- interstitial Cl in amorphous InGaZnO4 of low density (5.24 g/cm³), charge -1, as a chloride ion, with Cl bonded to In at 2.43 Å: r2SCAN (remark: a learned potential made the glass) highest harmonic wavenumber of the defect's atoms, with the host held 282 cm-1, Bader charge of that Cl -0.67 e
- Ru(dmbd)(CO)3 adsorbed on Ru(0001) precovered with 3.8 NH per nm², 1.59 nm² cell, dmbd: 2,3-dimethylbutadiene: RPBE//rev-vdW-DF2 (remark: the same calculation in rev-vdW-DF2 missed its lab check on clean surfaces) adsorption energy (negative if bound) -0.08 eV
- diamond-cubic Ge (Fd-3m), C on Ge's site next to interstitial H, net spin 1 μB at charge 0 and 0 μB at charge -1, in a metastable form at charge 0: HSE06 + one-dimensional multiphonon theory (remark: it has rearranged away from the named sites; from an extrapolated curve; near or past the s-wave limit, so it only shows fast capture; such values missed their lab check badly, and real capture can be far faster) direct multiphonon capture cross-section at 300 K (hole capture at charge -1) 1.3e-13 cm², direct multiphonon capture cross-section at 150 K (hole capture at charge -1) 1.5e-13 cm², direct multiphonon capture cross-section at 450 K (hole capture at charge -1) 1e-13 cm², direct multiphonon capture coefficient at 300 K (hole capture at charge -1) 2.5e-06 cm³/s, activation energy of the capture cross-section near 300 K (hole capture at charge -1) -0.01 eV
- OH-terminated m-ZrO2(-111) (4.5 bridging OH nm⁻²), surface Zr atom (bonded to 6 O, and to O of the adsorbate; 1.7 Å below the adsorbate-free surface's top heavy atom) beside intact adsorbed EtOH, coverage = 0.75/nm2: PBEsol ΔSCF on r2SCAN+rVV10 geometries (remark: its lab check passed, but had no case like this; a bond of the surface opens; less sure for a transition metal in a compound) core-level Zr 3d5/2 binding-energy shift (relative to the substrate's own line) 0.04 eV
- Pt(MeCp)Me3 adsorbed on 4H-SiC(0001), with one OH on each top Si atom, 1.02 intact molecules per nm²: r2SCAN+rVV10 (remark: an idealized termination) deformation energy of the surface 0.01 eV, deformation energy of the adsorbate 0.01 eV, interaction energy of the deformed adsorbate and surface -0.62 eV, nonlocal dispersion term of the adsorption energy -0.46 eV
- gaseous Si(GeH3)F3, name: trifluoro(germyl)silane: ωB97X-D3(BJ) Hirshfeld charge on the Si atom 0.49 e, Hirshfeld charge on the germyl ligand 0.08 e, Hirshfeld charge on each F atom -0.19 e
- β-Si3N4(0001) with 6.0 × 10¹⁴ OH/cm² and 6.0 × 10¹⁴ NH/cm², etch step (*N)2(*NH)SiF + HF(g) → (*N)2SiF2···*NH2 (HF adding across the Si-N back bond (to *NH), with a neighbouring group of the surface as the proton's relay), computational cell spanning 1.50 nm² in the surface plane: transition-state theory on HSE06-D3(BJ)//r2SCAN+rVV10 (remark: r2SCAN+rVV10 missed its lab check on barriers; the surface is metastable, as it has a lower form) log10 of the rate of crossing the barrier in s⁻¹ (from the gas at 1 Torr, per free site, 25 °C) -11.9, log10 of the rate of crossing the barrier in s⁻¹ (from the gas at 1 Torr, per free site, 250 °C) -6.0, log10 of the rate of crossing the barrier in s⁻¹ (from the gas at 1 Torr, per free site, 600 °C) -2.8, log10 of the rate constant of crossing the barrier in s⁻¹ (from the adsorbed state, 25 °C) -9.6, log10 of the rate constant of crossing the barrier in s⁻¹ (from the adsorbed state, 250 °C) -0.3, log10 of the rate constant of crossing the barrier in s⁻¹ (from the adsorbed state, 600 °C) 4.5
- divanadium nitride (V2N) (No. 162), interstitial H diffusion, H surrounded by 4 V and 3 N at the rate-determining saddle point for three-dimensional diffusion: r2SCAN vibrational energy ħω of H in the fixed host (lower of two modes across the path) 206 meV, vibrational energy ħω of H in the fixed host (higher of two modes across the path) 255 meV